Computed values

amorphous InZnO_x (In/Zn = 1/1), In atom (neighbours O at 2.08, 2.14, 2.16, 2.17 and 2.19 Å; H at 2.43 Å; nearest metal Zn at 3.05 Å; 2.43 Å from the defect) at interstitial H (charge 0; as H on metal; nearest metals Zn at 1.7 Å, Zn at 1.8 Å, In at 2.4 Å, Zn at 3.2 Å and In at 3.3 Å) by HSE06 on r²SCAN geometries (remark: a learned potential made the glass; the structure isn't a minimum in HSE06; this method's Ga and In couplings were 30 to 70% too small in two measured radicals; the isotropic part lacks core polarization; this form is never the stable one in HSE06) => ¹¹⁵In isotropic hyperfine coupling constant -57.0 MHz, smallest-magnitude principal value of the ¹¹⁵In hyperfine tensor -54.5 MHz, principal value of A(¹¹⁵In) with the second-largest magnitude -58.0 MHz, largest-magnitude principal value of the ¹¹⁵In hyperfine tensor -58.6 MHz
a-InGaZnO (In:Ga:Zn = 2:3:1), In atom (neighbours O at 2.07, 2.09, 2.10, 2.14 and 2.39 Å; nearest metal Ga at 3.28 Å; 5.76 Å from the defect) at an O vacancy (charge +1; the missing O was bonded to 2 Ga and 1 Zn; nearest metals Ga at 1.8 Å, Zn at 2.1 Å, Ga at 2.2 Å, Zn at 2.8 Å and Ga at 3.2 Å) by DFT-r2SCAN (remark: not checked against measurements; a learned potential made the glass; it may ionize in a larger cell; this method's Ga and In couplings were 30 to 70% too small in two measured radicals; the isotropic part lacks core polarization; this form is never the stable one in HSE06) => ¹¹⁵In isotropic hyperfine coupling constant 78.9 MHz, smallest-magnitude principal value of the ¹¹⁵In hyperfine tensor 77.9 MHz, principal value of A(¹¹⁵In) with the second-largest magnitude 78.2 MHz, largest-magnitude principal value of the ¹¹⁵In hyperfine tensor 80.7 MHz
reduced-density amorphous InGaZnO₄ (ρ = 4.75 g cm⁻³), In atom (neighbours O at 2.07, 2.10, 2.14, 2.22 and 2.24 Å; nearest metal Zn at 3.17 Å; 4.54 Å from the defect) at an O vacancy (charge +1; the missing O was bonded to 2 In and 1 Ga; nearest metals Ga at 1.8 Å, In at 2.3 Å, In at 2.6 Å, Zn at 2.7 Å and Ga at 3.1 Å) by HSE06 on r²SCAN geometries (remark: not checked against measurements; a learned potential made the glass; this method's Ga and In couplings were 30 to 70% too small in two measured radicals; the isotropic part lacks core polarization; this form is never the stable one in HSE06) => ¹¹⁵In isotropic hyperfine coupling constant 82.4 MHz, smallest-magnitude principal value of the ¹¹⁵In hyperfine tensor 80.6 MHz, principal value of A(¹¹⁵In) with the second-largest magnitude 81.2 MHz, largest-magnitude principal value of the ¹¹⁵In hyperfine tensor 85.4 MHz
a-InGaZnO (In:Ga:Zn = 2:1:1), In atom (neighbours O at 2.07, 2.09, 2.20, 2.23, 2.26 and 2.30 Å; nearest metal In at 3.17 Å; 2.73 Å from the defect) at interstitial H (charge 0; as H on metal; nearest metals Zn at 1.7 Å, In at 2.5 Å, Ga at 2.6 Å, In at 2.7 Å and In at 2.7 Å) by LAK on r²SCAN geometries (remark: a learned potential made the glass; the isotropic part lacks core polarization; this form is never the stable one in HSE06) => ¹¹⁵In isotropic hyperfine coupling constant -48.2 MHz, smallest-magnitude principal value of the ¹¹⁵In hyperfine tensor -46.8 MHz, principal value of A(¹¹⁵In) with the second-largest magnitude -48.1 MHz, largest-magnitude principal value of the ¹¹⁵In hyperfine tensor -49.8 MHz
amorphous InZnO_x (In/Zn = 2/1), In atom (neighbours O at 2.08, 2.08, 2.12, 2.14 and 2.18 Å; nearest metal Zn at 3.09 Å; 4.63 Å from the defect) at an O vacancy (charge +1; the missing O was bonded to 3 In; nearest metals In at 2.0 Å, In at 2.1 Å, In at 2.9 Å, In at 3.2 Å and In at 3.7 Å) by HSE06 on r²SCAN geometries (remark: not checked against measurements; a learned potential made the glass; it may ionize in a larger cell; this method's Ga and In couplings were 30 to 70% too small in two measured radicals; the isotropic part lacks core polarization; this form is never the stable one in HSE06) => ¹¹⁵In isotropic hyperfine coupling constant 110 MHz, smallest-magnitude principal value of the ¹¹⁵In hyperfine tensor 108 MHz, principal value of A(¹¹⁵In) with the second-largest magnitude 108 MHz, largest-magnitude principal value of the ¹¹⁵In hyperfine tensor 113 MHz
amorphous InZnO_x (In/Zn = 5/1), In atom (neighbours O at 2.05, 2.12, 2.22 and 2.34 Å; nearest metal In at 3.24 Å; 3.77 Å from the defect) with the most spin in its sphere at an O vacancy holding one H (charge 0; as H on metal; the missing O was bonded to 3 In and 1 Zn; nearest metals Zn at 2.1 Å, In at 2.1 Å, In at 2.2 Å, In at 2.4 Å and In at 3.4 Å) by LAK on r²SCAN geometries (remark: not checked against measurements; a learned potential made the glass; it may ionize in a larger cell; the isotropic part lacks core polarization; this form is never the stable one in HSE06) => ¹¹⁵In isotropic hyperfine coupling constant 4354 MHz, smallest-magnitude principal value of the ¹¹⁵In hyperfine tensor 4255 MHz, principal value of A(¹¹⁵In) with the second-largest magnitude 4261 MHz, largest-magnitude principal value of the ¹¹⁵In hyperfine tensor 4546 MHz
amorphous In-Ga-Zn oxide (In:Ga:Zn = 2:1:3), In atom (neighbours O at 2.11, 2.18, 2.23, 2.23, 2.27 and 2.27 Å; nearest metal In at 3.15 Å; 4.1 Å from the defect) at an O vacancy (charge +1; the missing O was bonded to 2 In, 1 Ga and 1 Zn; nearest metals Ga at 1.8 Å, In at 2.3 Å, In at 2.4 Å, Zn at 2.5 Å and Ga at 3.2 Å) by HSE06 on r²SCAN geometries (remark: not checked against measurements; a learned potential made the glass; it may ionize in a larger cell; this method's Ga and In couplings were 30 to 70% too small in two measured radicals; the isotropic part lacks core polarization; this form is never the stable one in HSE06) => ¹¹⁵In isotropic hyperfine coupling constant 179 MHz, smallest-magnitude principal value of the ¹¹⁵In hyperfine tensor 178 MHz, principal value of A(¹¹⁵In) with the second-largest magnitude 179 MHz, largest-magnitude principal value of the ¹¹⁵In hyperfine tensor 181 MHz
amorphous InGaO_x (In/Ga = 1/1), In atom (neighbours O at 2.03, 2.08, 2.09, 2.20 and 2.30 Å; nearest metal Ga at 3.22 Å; 5.12 Å from the defect) at an O vacancy (charge +1; the missing O was bonded to 3 Ga; nearest metals Ga at 1.8 Å, Ga at 2.0 Å, Ga at 2.5 Å, In at 3.4 Å and Ga at 3.9 Å) by HSE06 on r²SCAN geometries (remark: not checked against measurements; a learned potential made the glass; it may ionize in a larger cell; this method's Ga and In couplings were 30 to 70% too small in two measured radicals; the isotropic part lacks core polarization; this form is never the stable one in HSE06) => ¹¹⁵In isotropic hyperfine coupling constant 255 MHz, smallest-magnitude principal value of the ¹¹⁵In hyperfine tensor 251 MHz, principal value of A(¹¹⁵In) with the second-largest magnitude 251 MHz, largest-magnitude principal value of the ¹¹⁵In hyperfine tensor 263 MHz
amorphous InZnO_x (In/Zn = 1/3), In atom (neighbours O at 2.09, 2.13, 2.14, 2.16 and 2.17 Å; nearest metal Zn at 3.05 Å; 5.27 Å from the defect) at an O vacancy (charge +1; the missing O was bonded to 2 In and 2 Zn; nearest metals In at 1.8 Å, Zn at 2.3 Å, In at 2.6 Å, Zn at 3.2 Å and Zn at 3.3 Å) by DFT-r2SCAN (remark: not checked against measurements; a learned potential made the glass; it may ionize in a larger cell; this method's Ga and In couplings were 30 to 70% too small in two measured radicals; the isotropic part lacks core polarization; this form is never the stable one in HSE06) => ¹¹⁵In isotropic hyperfine coupling constant 74.5 MHz, smallest-magnitude principal value of the ¹¹⁵In hyperfine tensor 72.5 MHz, principal value of A(¹¹⁵In) with the second-largest magnitude 72.9 MHz, largest-magnitude principal value of the ¹¹⁵In hyperfine tensor 78.2 MHz
amorphous In-Ga-Zn oxide (In:Ga:Zn = 2:1:2), In atom (neighbours O at 2.05, 2.13, 2.15, 2.17 and 2.23 Å; nearest metal Ga at 2.89 Å; 2.36 Å from the defect) at an O vacancy (charge +1; the missing O was bonded to 3 In and 1 Ga; nearest metals Ga at 1.8 Å, In at 2.4 Å, In at 2.4 Å, In at 2.5 Å and Ga at 3.6 Å) by HSE06 on r²SCAN geometries (remark: not checked against measurements; a learned potential made the glass; this method's Ga and In couplings were 30 to 70% too small in two measured radicals; the isotropic part lacks core polarization; this form is never the stable one in HSE06) => ¹¹⁵In isotropic hyperfine coupling constant 76.4 MHz, smallest-magnitude principal value of the ¹¹⁵In hyperfine tensor 71.0 MHz, principal value of A(¹¹⁵In) with the second-largest magnitude 72.0 MHz, largest-magnitude principal value of the ¹¹⁵In hyperfine tensor 86.1 MHz
amorphous InGaO_x (In/Ga = 1/2), In atom (neighbours O at 2.03, 2.06, 2.08 and 2.14 Å; nearest metal Ga at 3.00 Å; 2.37 Å from the defect) at an O vacancy (charge +1; the missing O was bonded to 1 In and 2 Ga; nearest metals Ga at 1.5 Å, Ga at 1.9 Å, In at 2.4 Å, Ga at 3.5 Å and Ga at 3.5 Å) by DFT-r2SCAN (remark: not checked against measurements; a learned potential made the glass; this method's Ga and In couplings were 30 to 70% too small in two measured radicals; the isotropic part lacks core polarization; this form is never the stable one in HSE06) => ¹¹⁵In isotropic hyperfine coupling constant 120 MHz, smallest-magnitude principal value of the ¹¹⁵In hyperfine tensor 110 MHz, principal value of A(¹¹⁵In) with the second-largest magnitude 111 MHz, largest-magnitude principal value of the ¹¹⁵In hyperfine tensor 138 MHz
amorphous InGaO_x (In/Ga = 1/5), In atom (neighbours O at 2.06, 2.08, 2.09, 2.12 and 2.17 Å; nearest metal Ga at 3.13 Å; 4.52 Å from the defect) at an O vacancy (charge +1; the missing O was bonded to 3 Ga; nearest metals Ga at 1.7 Å, Ga at 2.7 Å, Ga at 2.7 Å, Ga at 3.2 Å and Ga at 3.3 Å) by LAK on r²SCAN geometries (remark: not checked against measurements; a learned potential made the glass; the isotropic part lacks core polarization; this form is never the stable one in HSE06) => ¹¹⁵In isotropic hyperfine coupling constant 206 MHz, smallest-magnitude principal value of the ¹¹⁵In hyperfine tensor 200 MHz, principal value of A(¹¹⁵In) with the second-largest magnitude 201 MHz, largest-magnitude principal value of the ¹¹⁵In hyperfine tensor 216 MHz
a-InGaZnO (In:Ga:Zn = 4:1:1), In atom (neighbours O at 2.05, 2.11, 2.14, 2.23 and 2.26 Å; nearest metal In at 3.14 Å; 2.35 Å from the defect) at an O vacancy (charge +1; the missing O was bonded to 4 In; nearest metals In at 2.2 Å, In at 2.2 Å, In at 2.3 Å, In at 2.7 Å and In at 3.8 Å) by LAK on r²SCAN geometries (remark: not checked against measurements; a learned potential made the glass; it may ionize in a larger cell; the isotropic part lacks core polarization; this form is never the stable one in HSE06) => ¹¹⁵In isotropic hyperfine coupling constant 297 MHz, smallest-magnitude principal value of the ¹¹⁵In hyperfine tensor 284 MHz, principal value of A(¹¹⁵In) with the second-largest magnitude 285 MHz, largest-magnitude principal value of the ¹¹⁵In hyperfine tensor 322 MHz
a-InGaZnO (In:Ga:Zn = 1:4:1), In atom (neighbours O at 2.08, 2.11, 2.14, 2.15 and 2.23 Å; nearest metal Ga at 3.08 Å; 2.6 Å from the defect) at an O vacancy (charge +1; the missing O was bonded to 3 In and 1 Ga; nearest metals Ga at 1.9 Å, In at 2.3 Å, In at 2.6 Å, In at 2.6 Å and Ga at 3.2 Å) by LAK on r²SCAN geometries (remark: not checked against measurements; a learned potential made the glass; the isotropic part lacks core polarization; this form is never the stable one in HSE06) => ¹¹⁵In isotropic hyperfine coupling constant 154 MHz, smallest-magnitude principal value of the ¹¹⁵In hyperfine tensor 151 MHz, principal value of A(¹¹⁵In) with the second-largest magnitude 153 MHz, largest-magnitude principal value of the ¹¹⁵In hyperfine tensor 157 MHz
a-InGaZnO (In:Ga:Zn = 5:1:6), In atom (neighbours O at 2.05, 2.05 and 2.14 Å; nearest metal Zn at 3.34 Å; 1.96 Å from the defect) with the most spin in its sphere at an O vacancy holding one H (charge 0; as H on metal; the missing O was bonded to 2 In and 2 Zn; nearest metals In at 2.0 Å, Zn at 2.0 Å, In at 2.2 Å, Zn at 2.7 Å and Ga at 3.6 Å) by HSE06 on r²SCAN geometries (remark: not checked against measurements; a learned potential made the glass; this method's Ga and In couplings were 30 to 70% too small in two measured radicals; the isotropic part lacks core polarization; this form is never the stable one in HSE06) => ¹¹⁵In isotropic hyperfine coupling constant 4842 MHz, smallest-magnitude principal value of the ¹¹⁵In hyperfine tensor 4720 MHz, principal value of A(¹¹⁵In) with the second-largest magnitude 4723 MHz, largest-magnitude principal value of the ¹¹⁵In hyperfine tensor 5084 MHz
amorphous In-Ga-Zn oxide (In:Ga:Zn = 1:2:1), In atom (neighbours O at 2.05, 2.14, 2.15, 2.18 and 2.35 Å; nearest metal Zn at 2.98 Å; 7.22 Å from the defect) at an O vacancy holding one H (charge 0; as H on metal; the missing O was bonded to 1 In, 1 Ga and 1 Zn; nearest metals In at 2.0 Å, Zn at 2.1 Å, Ga at 2.5 Å, Ga at 3.2 Å and Zn at 3.5 Å) by DFT-r2SCAN (remark: not checked against measurements; a learned potential made the glass; this method's Ga and In couplings were 30 to 70% too small in two measured radicals; the isotropic part lacks core polarization; this form is never the stable one in HSE06) => ¹¹⁵In isotropic hyperfine coupling constant 30.6 MHz, smallest-magnitude principal value of the ¹¹⁵In hyperfine tensor 29.5 MHz, principal value of A(¹¹⁵In) with the second-largest magnitude 29.6 MHz, largest-magnitude principal value of the ¹¹⁵In hyperfine tensor 32.8 MHz
a-InGaZnO (In:Ga:Zn = 3:1:1), In atom (neighbours O at 2.05, 2.11, 2.21 and 2.27 Å; nearest metal Zn at 2.79 Å; 2.06 Å from the defect) with the most spin in its sphere at an O vacancy (charge +1; the missing O was bonded to 2 In and 2 Zn; nearest metals Zn at 1.7 Å, In at 2.1 Å, Zn at 2.3 Å, In at 2.4 Å and In at 3.8 Å) by LAK on r²SCAN geometries (remark: not checked against measurements; a learned potential made the glass; it may ionize in a larger cell; the isotropic part lacks core polarization; this form is never the stable one in HSE06) => ¹¹⁵In isotropic hyperfine coupling constant 2461 MHz, smallest-magnitude principal value of the ¹¹⁵In hyperfine tensor 2392 MHz, principal value of A(¹¹⁵In) with the second-largest magnitude 2396 MHz, largest-magnitude principal value of the ¹¹⁵In hyperfine tensor 2593 MHz
amorphous In-Ga-Zn oxide (In:Ga:Zn = 3:2:1), In atom (neighbours O at 2.10, 2.17, 2.24, 2.24, 2.25 and 2.40 Å; nearest metal Ga at 3.06 Å; 4.6 Å from the defect) at an O vacancy (charge +1; the missing O was bonded to 3 In and 1 Ga; nearest metals Ga at 1.8 Å, In at 2.3 Å, In at 2.6 Å, In at 2.7 Å and In at 3.7 Å) by DFT-r2SCAN (remark: not checked against measurements; a learned potential made the glass; this method's Ga and In couplings were 30 to 70% too small in two measured radicals; the isotropic part lacks core polarization; this form is never the stable one in HSE06) => ¹¹⁵In isotropic hyperfine coupling constant 102 MHz, smallest-magnitude principal value of the ¹¹⁵In hyperfine tensor 101 MHz, principal value of A(¹¹⁵In) with the second-largest magnitude 101 MHz, largest-magnitude principal value of the ¹¹⁵In hyperfine tensor 106 MHz
amorphous In-Ga oxide (In:Ga = 3:1), In atom (neighbours O at 2.11, 2.19, 2.20, 2.22 and 2.40 Å; nearest metal In at 3.06 Å; 2.1 Å from the defect) with the most spin in its sphere at an O vacancy (charge +1; the missing O was bonded to 3 In and 1 Ga; nearest metals In at 2.1 Å, In at 2.1 Å, Ga at 2.4 Å, In at 2.6 Å and In at 3.6 Å) by LAK on r²SCAN geometries (remark: not checked against measurements; a learned potential made the glass; it may ionize in a larger cell; the isotropic part lacks core polarization; this form is never the stable one in HSE06) => ¹¹⁵In isotropic hyperfine coupling constant 2230 MHz, smallest-magnitude principal value of the ¹¹⁵In hyperfine tensor 2166 MHz, principal value of A(¹¹⁵In) with the second-largest magnitude 2169 MHz, largest-magnitude principal value of the ¹¹⁵In hyperfine tensor 2356 MHz
a-InGaZnO (In:Ga:Zn = 3:1:2), In atom (neighbours O at 2.05, 2.10, 2.11, 2.19 and 2.21 Å; nearest metal Zn at 2.98 Å; 5.01 Å from the defect) at an O vacancy holding one H (charge 0; as H on metal; the missing O was bonded to 3 In and 1 Ga; nearest metals In at 2.0 Å, Ga at 2.1 Å, In at 2.2 Å, In at 2.3 Å and Zn at 3.2 Å) by HSE06 on r²SCAN geometries (remark: not checked against measurements; a learned potential made the glass; it may ionize in a larger cell; this method's Ga and In couplings were 30 to 70% too small in two measured radicals; the isotropic part lacks core polarization; this form is never the stable one in HSE06) => ¹¹⁵In isotropic hyperfine coupling constant 59.2 MHz, smallest-magnitude principal value of the ¹¹⁵In hyperfine tensor 57.1 MHz, principal value of A(¹¹⁵In) with the second-largest magnitude 57.4 MHz, largest-magnitude principal value of the ¹¹⁵In hyperfine tensor 63.0 MHz
amorphous InZnO_x (In/Zn = 1/2), In atom (neighbours O at 2.05, 2.12, 2.14, 2.27 and 2.49 Å; nearest metal In at 3.16 Å; 4.11 Å from the defect) at interstitial H (charge 0; as H on metal; nearest metals Zn at 1.7 Å, Zn at 1.8 Å, In at 2.3 Å, In at 2.7 Å and Zn at 3.5 Å) by LAK on r²SCAN geometries (remark: a learned potential made the glass; the isotropic part lacks core polarization; this form is never the stable one in HSE06) => ¹¹⁵In isotropic hyperfine coupling constant 36.5 MHz, smallest-magnitude principal value of the ¹¹⁵In hyperfine tensor 34.0 MHz, principal value of A(¹¹⁵In) with the second-largest magnitude 34.3 MHz, largest-magnitude principal value of the ¹¹⁵In hyperfine tensor 41.2 MHz
a-InGaZnO (In:Ga:Zn = 10:1:1), In atom (neighbours O at 2.05, 2.15, 2.17, 2.17 and 2.25 Å; nearest metal Ga at 3.09 Å; 4.56 Å from the defect) at an O vacancy (charge +1; the missing O was bonded to 2 In and 1 Ga; nearest metals Ga at 2.0 Å, In at 2.3 Å, In at 2.7 Å, Zn at 3.6 Å and Ga at 3.8 Å) by HSE06 on r²SCAN geometries (remark: not checked against measurements; a learned potential made the glass; this method's Ga and In couplings were 30 to 70% too small in two measured radicals; the isotropic part lacks core polarization; this form is never the stable one in HSE06) => ¹¹⁵In isotropic hyperfine coupling constant 178 MHz, smallest-magnitude principal value of the ¹¹⁵In hyperfine tensor 176 MHz, principal value of A(¹¹⁵In) with the second-largest magnitude 176 MHz, largest-magnitude principal value of the ¹¹⁵In hyperfine tensor 182 MHz
a-InGaZnO (In:Ga:Zn = 1:3:2), In atom (neighbours O at 2.04, 2.07, 2.11, 2.15 and 2.34 Å; nearest metal Ga at 3.25 Å; 5.06 Å from the defect) at an O vacancy (charge +1; the missing O was bonded to 1 In and 2 Zn; nearest metals In at 2.0 Å, Zn at 2.0 Å, Zn at 2.5 Å, In at 3.4 Å and In at 3.4 Å) by DFT-r2SCAN (remark: not checked against measurements; a learned potential made the glass; this method's Ga and In couplings were 30 to 70% too small in two measured radicals; the isotropic part lacks core polarization; this form is never the stable one in HSE06) => ¹¹⁵In isotropic hyperfine coupling constant 50.3 MHz, smallest-magnitude principal value of the ¹¹⁵In hyperfine tensor 49.7 MHz, principal value of A(¹¹⁵In) with the second-largest magnitude 50.1 MHz, largest-magnitude principal value of the ¹¹⁵In hyperfine tensor 51.2 MHz
a-InGaZnO (In:Ga:Zn = 1:1:2), In atom (neighbours O at 2.10, 2.11, 2.27 and 2.31 Å; nearest metal Zn at 3.11 Å; 1.95 Å from the defect) with the most spin in its sphere at an O vacancy (charge +1; the missing O was bonded to 2 In and 2 Zn; nearest metals In at 2.0 Å, Zn at 2.0 Å, In at 2.5 Å, Zn at 2.6 Å and Zn at 3.5 Å) by DFT-r2SCAN (remark: not checked against measurements; a learned potential made the glass; this method's Ga and In couplings were 30 to 70% too small in two measured radicals; the isotropic part lacks core polarization; this form is never the stable one in HSE06) => ¹¹⁵In isotropic hyperfine coupling constant 4641 MHz, smallest-magnitude principal value of the ¹¹⁵In hyperfine tensor 4529 MHz, principal value of A(¹¹⁵In) with the second-largest magnitude 4532 MHz, largest-magnitude principal value of the ¹¹⁵In hyperfine tensor 4863 MHz